## BiFSb (space group R-3m, #166)
r2SCAN+rVV10 results
ΔE$_{f}$: -0.90 eV per atom

## GeTi$_{2}$ (space group P6$_{3}$/mmc, #194)
r2SCAN results
ΔE$_{f}$: -0.61 eV per atom

## BeO$_{6}$V$_{2}$ (space group P3$_{2}$12, #153)
HSE06 results
ΔE$_{f}$: -2.48 eV per atom

## H$_{6}$SiSr (space group C2/c, #15)
r2SCAN results
ΔE$_{f}$: -0.28 eV per atom

## Rh$_{2}$SeSi$_{2}$ (space group P-1, #2)
r2SCAN+rVV10 results
ΔE$_{f}$: -0.67 eV per atom

## Ag$_{3}$Bi$_{3}$NiSc (space group P3m1, #156), non-spin-polarized
r2SCAN+rVV10 results
ΔE$_{f}$: -0.15 eV per atom

## MnSb$_{2}$Se$_{5}$ (space group R-3m, #166)
r2SCAN+rVV10 results
ΔE$_{f}$: -0.37 eV per atom

## AlAs$_{3}$Mn$_{3}$ (space group P4$_{2}$/mnm, #136)
r2SCAN+rVV10 results
ΔE$_{f}$: -0.40 eV per atom